Q: What does PBEsol give for a S-on-Se substitution (S$_{Se}$) in tetragonal hafnium selenide Hf$_5$Se$_4$ in I4/m, #87 (1 in every 12 substituted)?
A: The density of states within about 0.4 eV of the Fermi level is 0.491 states/eV per atom.

Q: What does BEEF-vdW give for a Zr-on-Ga substitution (Zr$_{Ga}$) in L12 Fe$_3$Ga in Pm-3m, #221 (1 in every 8 substituted)?
A: The density of states within about 0.4 eV of the Fermi level is 0.681 states/eV per atom, the spin polarisation near the Fermi level is -54.77 %, the net spin moment of the cell is 54.67 μB and the largest spin moment on one atom is 2.369 μB.

Task: estimate the SevenNet-l3i5 (machine-learned potential) result for a Ga-on-Si substitution (Ga$_{Si}$) (site 2 of 4) in trigonal WSi$_4$C$_5$ in P3m1, #156 (1 in every 16 substituted).
Answer: substitution energy 1.82 eV

Q: What does HSE03 give for the (11-20) surface of Al5P2Sb3 in R3m (8.3 Å film)?
A: The electron affinity is 4.09 eV.

Q: What does HSE06 give for the (100) surface plane of tetragonal Rb$_2$MgCl$_2$I$_2$ in I4/mmm, #139 (d$_{slab}$ = 10.2 Å)?
A: The computed band gap is 4.27 eV.

Q: What does HSE06 give for triclinic FrCs$_3$H$_4$O$_4$ in P1, #1?
A: The computed band gap is 4.94 eV.

Q: What does r2SCAN+D3(BJ)-ATM give for the (10-10) surface plane of hexagonal Mg$_3$Ir$_2$CuIn$_3$ intermetallic in P-62m, #189 (d$_{slab}$ = 19.8 Å)?
A: The surface energy is 1.53 J/m2.

Task: estimate the PBEsol result for SrLa2P2N6 in P-1.
Answer: computed widest gap near the Fermi level 2.252 eV and computed gap between filled and empty levels 2.252 eV

Task: estimate the LDA result for Nb substituting for Mg in chalcopyrite MgSiAs2 in I-42d (1 in 16) (remark: doubtful: it includes the strain energy of another functional's geometry).
Answer: substitution energy 3.23 eV

Task: estimate the rigid-ion Morse (force field) result for the (10-10) surface plane of trigonal strontium calcium oxide SrCa$_2$O$_3$ in P-3m1, #164 (d$_{slab}$ = 9.0 Å).
Answer: surface energy 2.04 J/m2

Q: What does PBEsol give for Ag substituting for Al (next to 6 Al and 8 Ru) in Ru2Al3 in I4/mmm (1 in 15)?
A: The density of states within about 0.4 eV of the Fermi level is 0.364 states/eV per atom.

Q: What does PBEsol give for a neutral vacancy on the Ga sublattice (V$_{Ga}$) in tetragonal In$_3$Ga$_2$As$_3$Sb$_2$ in I-4m2, #119 (30-atom supercell, referenced to the pure elements)?
A: The formation energy is 2.34 eV.

Task: estimate the HSE06 result for the (100) surface plane of tetragonal cadmium mercury zinc sulfide Cd$_2$Hg$_2$ZnS$_5$ in I-4m2, #119 (d$_{slab}$ = 4.0 Å).
Answer: computed smallest direct gap 2.595 eV

Q: What does PBEsol give for Se substituting for P (site 3 of 3) in In6N2P3Sb in Pm (1 in 6)?
A: The density of states within about 0.4 eV of the Fermi level is 0.159 states/eV per atom.

Q: What does MACE-MPA-0 (machine-learned potential) give for a Bi-on-Zn substitution (Bi$_{Zn}$) in monoclinic ZnInGeAs$_3$ in Cm, #8 (1 in every 6 substituted)?
A: The substitution energy is 1.46 eV.

Q: What does BEEF-vdW give for As substituting for Te (site 1 of 4) in Hf3S2Te4 in P3m1 (1 in 16)?
A: The substitution energy is 0.61 eV.

Q: What does r²SCAN give for Ag substituting for Hf in HfSiO4 in I41/amd (1 in 6)?
A: The lattice constant a is 6.559 Å, the lattice constant c is 6.027 Å, the mean distance from the doped site to its 8 nearest neighbours is 2.297 Å and the change in volume per atom is 1.134 %.

Q: What does HSE06+D3(BJ) give for rhombohedral zirconium vanadium selenide Zr$_2$VSe$_6$ in R-3, #148?
A: The magnetic moment is 0.11 μB/atom.

Task: estimate the PBEsol result for a neutral O vacancy in YbBi2O4Cl in P4/mmm (32-atom cell) (remark: doubtful: the average over energy may be far from the value at the Fermi level itself, and can even change the other way).
Answer: density of states within about 0.4 eV of the Fermi level 0.444 states/eV per atom

Task: estimate the BEEF-vdW result for a neutral Sr vacancy (site 1 of 2) in Sr3ZrFe2O9 in P-3m1 (45-atom cell).
Answer: density of states within about 0.4 eV of the Fermi level 0.291 states/eV per atom, spin polarisation near the Fermi level -10.99 %, net spin moment of the cell 20.15 μB and largest spin moment on one atom 2.720 μB

Task: estimate the optB88-vdW result for CoV2S4 in C2/m (remark: doubtful: it includes the strain energy of another functional's geometry).
Answer: formation energy -0.99 eV/atom

Task: estimate the r²SCAN result for the (110) surface plane of orthorhombic CoSn$_4$ intermetallic in Ccce, #68 (d$_{slab}$ = 5.4 Å).
Answer: density of states within about 0.2 eV of the Fermi level 0.572 states/eV per atom

Q: What does r2SCAN+D3(BJ) give for I substituting for Se (site 1 of 3) in Cs2GeSe3 in C2/m (1 in 18)?
A: The computed widest gap near the Fermi level is 1.222 eV and the computed gap between filled and empty levels is 0.401 eV.

Task: estimate the LC-ωPBE result for a neutral vacancy on the F sublattice (V$_{F}$) (site 3 of 3) in monoclinic barium copper cobalt fluoride BaCuCoF$_6$ in C2, #5 (simulation box of 27 atoms) (remark: doubtful).
Answer: computed widest gap near the Fermi level 5.199 eV